Calculated properties

At the DFT-r2SCAN level, hexagonal Co3 Nb1 [P63mc, no. 186] shows a spin moment of Nb of 0.30 μB and a spin moment of Co of 1.82 μB.